First-principles data

## vysotskite (PdS)
B3PW91 results
calculated largest gap near E_F: 1.158 eV
calculated ε(lowest unoccupied) − ε(highest occupied): 1.158 eV
measured: band gap 1.6 eV

## WRuNi2 (space group I-4m2)
DFT (r2SCAN) results
heat of formation: -0.02 eV/atom